* rhombohedral BiInNi2O6 (space group R3, #146): r2SCAN density of states within about 0.4 eV of the Fermi level 0.395 states/eV per atom